| Compound | Space group | System | Theory | Remark | Surface energy [J/m2] |
|---|---|---|---|---|---|
| VTi3C3N | R3m | (11-20) face, 6.0 Å film | PBEsol | - | 3.58 |
| ScRhPtSn | I-4m2 | (100) surface, 4.2 Å film | LDA | doubtful: it includes the strain energy of another functional's geometry | 1.56 |
| Ga2Al3As3Sb2 | Imm2 | (100) surface, 4.1 Å film | r2SCAN+SOC | doubtful: it includes the strain energy of another functional's geometry | 0.57 |
| PdPt2Sb2 | R-3m | (10-11) surface, 10.3 Å film | r2SCAN | - | 1.02 |
| ZnWO4 | P21/c | (001) face, 5.1 Å film | HISS | doubtful: it includes the strain energy of another functional's geometry | 0.76 |
| BaSr2Pd2 | Cmc21 | (100) surface, 8.9 Å film | PET-MAD-S 1.6 (machine-learned potential) | - | 0.65 |
| NbRu4CuAl4 | Amm2 | (010) face, 8.4 Å film | PBEsol | - | 2.29 |
| MgYNi2Si2 | P-3m1 | (10-10) face, 10.5 Å film | MACE-MPA-0 (machine-learned potential) | - | 1.84 |
| Cs2TlVSe4 | I-42m | (100) face, 12.7 Å film | MACE-MPA-0 (machine-learned potential) | - | 0.17 |
| Al4N2PAs | P3m1 | (11-20) face, 3.5 Å film | SevenNet-l3i5 (machine-learned potential) | - | 0.23 |
| BeZnTe2 | P3m1 | (11-20) face, 6.2 Å film | PBEsol+D3(BJ) | doubtful: it includes the strain energy of another functional's geometry | 0.61 |
| L21 Zr2TiAl | - | (110) face, 9.5 Å film | HSEsol | doubtful: it includes the strain energy of another functional's geometry | 1.93 |